Simulation summary

* gas-phase insertion reaction of SiF2 with RuCl2(CO)3 giving Ru(SiClF2)Cl(CO)3: transition-state theory with Eckart tunneling on PW6B95-D3(BJ)//ωB97X-D3(BJ) (ωB97X-V for some structures) (remark: the same calculation in ωB97M-V missed its lab check on rates; in ωB97M-V at 300 °C it's limited by collisions, so only an upper bound; part of the path wasn't followed, so the barrier may be higher; overstated, as the saddle lies below the reactants; may be far slower at low pressure) log10 of the high-pressure-limit rate constant (cm³ molecule⁻¹ s⁻¹) at 100 °C -9.5, log10 of the high-pressure-limit rate constant (cm³ molecule⁻¹ s⁻¹) at 200 °C -9.5, log10 of the high-pressure-limit rate constant (cm³ molecule⁻¹ s⁻¹) at 300 °C -9.4, log10 of the high-pressure-limit rate constant (cm³ molecule⁻¹ s⁻¹) at 400 °C -9.4
* near-interfacial O_i defect in the Al$_2$O$_3$-on-4H-SiC(0001) structure, Al$_2$O$_3$/4H-SiC interface 2 (C face, (000$\bar{1}$)), 5.0 Å into the 4H-SiC, bonded to 1 C and 2 Si for q = +2, to 3 Si for q = -2: HSE (remark: one site in one model; involves a charge that breaks a bond of the interface's own; this method missed its lab check) effective correlation energy U (negative for negative-U behavior), charge state 0 2.41 eV, effective correlation energy U (negative for negative-U behavior), charge state -1 0.43 eV
* tetragonal P4mm KNbO$_3$(001) ferroelectric capacitor with Au(001) electrodes under short-circuit boundary conditions, film 16 cation planes thick, NbO$_2$/KO terminations (bottom/top), fcc Au strained to the film, abrupt interfaces and a single domain, P pointing up, reached by spontaneous polarization reversal from down, plane 1 next to the bottom interface: r²SCAN+rVV10 (remark: not checked against measurements) DOS at the Fermi level in cation layer 1 0.024 per eV per cation, DOS at the Fermi level in cation layer 2 0.00099 per eV per cation, DOS at the Fermi level in cation layer 3 0.0022 per eV per cation, DOS at the Fermi level in cation layer 4 1.7e-05 per eV per cation, DOS at the Fermi level in cation layer 5 0.00016 per eV per cation, DOS at the Fermi level in cation layer 6 7.3e-07 per eV per cation
* zinc blende InP, Bi replacing In, charge +2, atom: P with 1 Bi at 2.62 Å and 3 In at 2.62 Å, 2.6 Å from the defect: r²SCAN QTAIM atomic charge of P in the ground state -0.70 e
* second transition state in the aqueous cleavage of the Si-N bond of SiF2-NH in the ring SiF2NH(SiH2NH) (a cluster model of silicon nitride) by OH⁻, 3 further explicit waters, etchant at 1 mol/L, associative path; at this point: Si-N breaks and 2 H transfers: B3LYP-D4/C-PCM Si–N distance to the leaving group 1.972 Å, imaginary-mode frequency ν$_i$ (magnitude) 1050 cm-1
* Mo/W(2 ML)/Ru(0001) (single adatom, pseudomorphic film): RPBE (remark: not checked against measurements; probably depends on the cell's size; the added element's arrangement is assumed) E$_d$ (hopping, easiest direction) 0.187 eV, E$_a$ for hopping along the second-fastest diffusion direction 0.203 eV
* amorphous InGaZnO_x (In/Ga/Zn molar ratio 1/1/2), Zn atom (bonded to 4 O at 1.88 to 2.12 Å), quenched, defect-free, sample ID 7: HSE06 on r²SCAN geometries (remark: such values missed their lab check; a learned potential made the glass) zinc-67 quadrupolar coupling C_Q 25.4 MHz
* zinc blende GaP [F$\bar{4}$3m], Rh replacing Ga: r²SCAN (remark: the spin is unsure) unpaired-spin count for q = +2 0.0, unpaired-spin count for q = +1 1, unpaired-spin count for q = 0 0.0, Rh site-projected magnetic moment inside the PAW augmentation sphere, defect charge +1 0.40 μ_B
* amorphous InGaZnO_x (In/Ga/Zn molar ratio 1/3/6), O atom (of a hydroxyl; neighbours Ga at 1.93 Å (which has 4 O), Ga at 1.98 Å (4 O); H at 0.975 Å; 0.98 Å from the defect) at interstitial H (charge +1; as a hydroxyl; nearest metals Ga at 2.4 Å, Ga at 2.5 Å, Zn at 2.8 Å, In at 3.4 Å and Zn at 3.5 Å), 1 eV broadening, energies calibrated against the measured ZnO peak: LAK with a full core hole on r²SCAN geometries (remark: such values missed their lab check; a learned potential made the glass) onset energy of the oxygen K-edge NEXAFS spectrum at the 0.25 Mb level 534.08 eV, normalized first moment of the O K-edge XAS spectrum over 528–548 eV 539.33 eV, position of the 1st of 3 absorption peaks at the O K edge 536.7 eV, energy position of oxygen K-edge XANES peak 2 of 3 539.1 eV, O K-edge absorption peak energy (3rd of 3 peaks) 544.1 eV
* gallium zinc oxide (amorphous, 1 Ga per 1 Zn), O atom (bonded to 2 Ga and 1 Zn; 3.23 Å from the defect) at interstitial H (charge -1; as a hydroxyl; nearest metals Zn at 2.5 Å, Ga at 2.6 Å, Ga at 2.6 Å, Zn at 2.7 Å and Zn at 2.9 Å): r²SCAN (remark: not checked against measurements; a learned potential made the glass; metals trap two of the electrons; without the cell's charged background, about 0.2 eV higher per unit of positive charge; with the core hole its sign may differ) initial-state ΔBE(O 1s) vs. the O mean in the defect-free film -0.48 eV, initial-state ΔBE(O 1s) vs. the same atom without the defect -0.05 eV
* indium gallium oxide (amorphous, 3 In per 1 Ga), In atom (bonded to 7 O; to 6 O without the defect; 2.42 Å from the defect) at interstitial H (charge -1; as a hydroxyl; nearest metals In at 2.4 Å, Ga at 2.6 Å, In at 2.6 Å, In at 2.7 Å and In at 2.8 Å): LAK on r²SCAN geometries (remark: such values missed their lab check, which had only other elements; a learned potential made the glass; it may ionize in a larger cell; metals trap two of the electrons, and in HSE06 such forms are almost never as stable as charge +1) ¹¹⁵In quadrupolar coupling constant C_Q 104 MHz
* amorphous gallium zinc oxide (1:5 Ga:Zn) with one O replaced by Cl, site average: HISS (remark: a learned potential made the glass; not checked against measurements) Fermi level, counted upwards from the conduction band minimum, at which the ion takes two electrons and parts into a neutral O vacancy and a distant ion (charge +1) -0.10 eV
* gaseous SiCl2(NEtMe), name: dichloro(ethylmethylamido)silicon: G0W0@ωB97X-D3(BJ)//ωB97X-D3(BJ) (remark: not checked against measurements) binding energy of occupied level 7, counted from the highest, with levels of like energy grouped 12.6 eV, binding energy of occupied level 8, counted from the highest, with levels of like energy grouped 12.7 eV, binding energy of occupied level 9, counted from the highest, with levels of like energy grouped 12.7 eV, binding energy of occupied level 10, counted from the highest, with levels of like energy grouped 13.0 eV, binding energy of occupied level 11, counted from the highest, with levels of like energy grouped 13.2 eV, binding energy of occupied level 12, counted from the highest, with levels of like energy grouped 13.6 eV
* *Al(C$_2$H$_5$)$_3$I + *Cu → *Al(C$_2$H$_5$)$_2$I + *Cu(C$_2$H$_5$) on CuAl(001) (η2, Al/Cu-terminated, cell axes b < c < a): RPBE//rev-vdW-DF2 (remark: the path's real top is probably higher; only an estimate, as no saddle converged) activation energy relative to the separately adsorbed reactants 0.77 eV
* the reaction HfH(NH2)CpCl* → HfH(NH2)(Cp)* + Cl* on Hf/N-terminated HfN(100): RPBE//rev-vdW-DF2 (remark: this method puts whole depositions too far uphill) Δ$_r$E for separately adsorbed species 0.04 eV
* fluorine-passivated Si(111) surface with one F per outermost Si atom, C atom (bonded to H, N and C; one of 2 alike) of intact adsorbed pyridine, coverage 0.87 × 10¹⁴ cm⁻²: r²SCAN ΔSCF on r²SCAN+rVV10 geometries (remark: an idealized termination; less sure, as electrons probably drifted into a level that the hole pulls down) E$_B$(C 1s) (adsorbate-free surface E$_{vac}$ = 0, calibrated to one experimental line) 292.45 eV
* amorphous phase of WO$_3$, reaction W-O + H2S → W-SH + H-O of one molecule with one W-O bond, at a typical W–O–W linkage of 109°, breaking bond 1.93 Å, target W bonded to 6 O, leaving O to 2 W: r²SCAN+rVV10 (remark: a learned potential made the glass; its cells are open ones, with large voids; the attacked bond doesn't fully break; a higher saddle may lie on the way) ZPE correction to the TS energy (relative to the gas-phase molecule and the empty glass) 0.00 eV
* pristine NiSi(010) in the Pnma setting with b as the smallest lattice parameter, surface Ni atom (bonded to 4 Si, and to I of the adsorbate; 0.1 Å above the adsorbate-free surface's top heavy atom; one of 2 alike) beside intact adsorbed SiI4, coverage 0.89 × 10¹⁴ cm⁻²: r²SCAN ΔSCF on r²SCAN+rVV10 geometries (remark: its lab check passed, but had no case like this; the thin slab distorts; the surface is metastable, as it has a lower form; partly dissociated, with a bond stretched by over 18%; its calibration, in a metal, may not carry over; at best metastable, as a reacted form is lower) E$_B$(Ni 2p3/2) (E$_F$ = 0, calibrated to one experimental line) 852.99 eV
* PtSSe over PtS$_2$ (S, Pt and Se planes from the bottom up) under AbC AbC-to-AbC BcA sliding, stacking listed bottom to top, anions in uppercase, layers strained to a common in-plane lattice constant: r²SCAN+rVV10 (remark: not checked against measurements) unit cell length a 3.565 Å, equi-biaxial in-plane strain ε$_∥$ in PtS$_2$ 1.06 %, biaxial mismatch strain in the PtSSe (S-Pt-Se from the bottom) layer -1.16 %, absolute vacuum-level offset across a lone PtSSe layer on this lattice 0.736 V, change in the electrostatic potential jump, upper minus lower vacuum 14.7 mV, 2D ferroelectric polarization (half the magnitude of the out-of-plane dipole change per area on switching) 0.065 pC/m
* the reaction CHOH* → HCO* + H* on Si/Ti-terminated Ti5Si3(0001): RPBE//rev-vdW-DF2 (remark: the program warned about an electronic state) E$_{TS}$ − E$_{IS}$, with the adsorbed reactant as initial state 0.61 eV
* a 4-atom Au cluster on bare rutile TiO2(110), unreacted with the surface: r²SCAN+rVV10 (remark: this method missed its lab check; depends on the slab's thickness) total energy difference, heaped or upright configuration minus flat-lying configuration 0.58 eV
* the reaction SiH2I2* → SiHI2* + H* on Si-terminated tetragonal MoSi2(112) precovered with 1.8 C6H6 per nm², 1.65 nm² cell: rev-vdW-DF2 (remark: not checked against measurements; an adsorbed state may be short-lived) Δ$_r$E for separately adsorbed species -0.92 eV
* Ga$_2$O$_3$ (amorphous), O atom (bonded to 3 Ga; 2.74 Å from the defect) at an O vacancy (charge 0; the missing O was bonded to 3 Ga; nearest metals Ga at 1.4 Å, Ga at 1.5 Å, Ga at 2.8 Å, Ga at 3.2 Å and Ga at 3.3 Å): LAK on r²SCAN geometries (remark: such values missed their lab check; a learned potential made the glass) ¹⁷O QCC (C_Q) 5.69 MHz
* OH-terminated monoclinic ZrO$_2$(001) (7.5 bridging OH nm⁻²), band of the O-H stretch of weakly hydrogen-bonded OH bonded to two Zr (one mode per cell) at the reacting site after the step O-H* + MoO2Cl2 → O-MoO2Cl* + HCl, computational cell 1.1 nm² in area: GGA-PBEsol (remark: the product may have lower forms) mean length of the bonds involved in the stretch 0.981 Å
* ferroelectric orthorhombic (Pca2_1) Hf$_{0.5}$Zr$_{0.5}$O$_2$(111) sandwiched between short-circuited Ir(111) electrodes, 6 cation planes thick, ordered alloy, fcc Ir strained to fit the film, abrupt single-domain model, polarization counted from cubic fluorite, with 1 O added for each outermost cation at its top interface, polarized away from the top interface, at the interface that the polarization points toward: r²SCAN+rVV10 (remark: not checked against measurements) surface density of contacts between the film's Hf and the electrode's Ir 13.3 per nm², minimum Hf(film)–Ir(electrode) interatomic distance d$_{min}$ 2.99 Å, mean contact distance between the film's hafnium and the electrode's iridium atoms 3.33 Å
* H loss from CoH(PF$_3$)$_4$* to give Co(PF$_3$)$_4$* and H* on the Si-terminated (111) facet of CoSi$_2$ already carrying 5.4 Cl adatoms per nm², slab area 1.49 × 10⁻¹⁴ cm² per cell: RPBE//rev-vdW-DF2 (remark: only an estimate, as no saddle converged) apparent activation energy relative to the gas-phase reactant 1.39 eV, transition-state energy relative to that on the clean surface, both referenced to the gas phase -0.20 eV
* gallium zinc oxide (amorphous, 5 Ga per 1 Zn), Ga atom (bonded to 4 O; 3.51 Å from the defect) at interstitial H (charge -1; as H on metal; nearest metals Ga at 1.5 Å, Ga at 2.7 Å, Ga at 2.8 Å, Ga at 3.2 Å and Zn at 3.4 Å): HSE06 on r²SCAN geometries (remark: such values missed their lab check; a learned potential made the glass; usually not the lowest form at this charge) quadrupole interaction constant C_Q of the ⁷¹Ga nucleus -13.8 MHz
* cleavage of the Al–O bond by HCl in water for the Al(OH)$_2$(H$_2$O)-OAl(OH)$_2$(H$_2$O) cluster model of Al$_2$O$_3$, reactants plus 3 explicit H2O, preformed etchant complex conc. 1 M, incoming group attaches to the metal first: ωB97M-V/C-PCM//B3LYP-D4 (remark: this method missed its lab check; includes the metal's uptake of water; the metal may hold too few waters; forms with a further bridge, which can be much lower, were left out) ΔG‡(TS1) vs. separated reactants (Al–Cl formation + H transfer, 25 °C) -45.5 kJ/mol, ΔG of the intermediate vs. separated reactants (bond intact, new ligand other than H2O on the metal, 25 °C) -67.7 kJ/mol, free energy of the product complex with respect to the isolated reactants at 25 °C -44.1 kJ/mol
* transition state for diffusion of F into the N-terminated ε-TaN(10-11) surface, F at 1.2 at./nm², between its strongest binding sites 0 to 2.15 Å and 2.15 to 4.3 Å under the surface: rev-vdW-DF2 (remark: the saddle leads to a state with a displaced host atom) maximal displacement magnitude among host atoms 1.97 Å, strain energy in the host matrix 3.06 eV
* the reactant complex of the gas-phase ligand exchange Ti(CH3)CpCl2 + Al(CH3)3 → Ti(CH3)2CpCl + Al(CH3)2Cl, singlet: r²SCAN-D4//ωB97X-D3(BJ) (remark: not checked against measurements) enthalpy minus the summed enthalpies of the isolated reactants, all at 298 K -39.7 kJ/mol
* substitutional Ge on the Ti site in amorphous Ti$_{38}$B$_{25}$N$_{37}$, site average: PBEsol on r²SCAN geometries (remark: not checked against measurements; a learned potential made the glass; some hops don't start from their lowest state; sites were chosen for an easy hop of the host's atom) solute–vacancy binding energy for an adjacent Ti vacancy (positive = attraction) 0.20 eV
* the gas-phase abstraction Si(CH3)4 + Br → Si(CH2)(CH3)3 + HBr: collision-limit rate theory on PBE0-D3(BJ)//ωB97X-D3(BJ) (remark: no saddle was found, and the real rate may be far lower) decadic logarithm of an upper limit on the reaction rate constant in cm³ per molecule per second at 100 °C in the high-pressure limit -14.1, decadic logarithm of an upper limit on the reaction rate constant in cm³ per molecule per second at 200 °C in the high-pressure limit -12.5, decadic logarithm of an upper limit on the reaction rate constant in cm³ per molecule per second at 300 °C in the high-pressure limit -11.4, decadic logarithm of an upper limit on the reaction rate constant in cm³ per molecule per second at 400 °C in the high-pressure limit -10.7